{"formula": "Si(100)-(2×1), with one H on each dimer atom", "case": "reaction Si-H* + BuPO3H2 → Si-O2P(OH)Bu* + H2 (BuPO3H2 = butylphosphonic acid), 1.18 nm² cell", "xc": "r2SCAN+rVV10", "remark": "this method missed its lab check on barriers", "activation barrier relative to the adsorbed state [eV]": 0.83, "E_TS relative to the separated reactants [eV]": 0.16}
{"formula": "amorphous SiO2 with 4.1 OH per nm²", "case": "reaction Hthd → thd* + H* (by O-H scission, opening one of the surface's Si-O bonds; Hthd = 2,2,6,6-tetramethyl-3,5-heptanedione (enol)), 1.45 nm² cell", "xc": "optB88-vdW//r2SCAN+rVV10", "remark": "r2SCAN+rVV10 missed its lab check on barriers; one patch of a glass that a learned potential made; the slab has a lower form", "activation barrier relative to the adsorbed state [eV]": 1.41, "E_TS relative to the separated reactants [eV]": -0.12}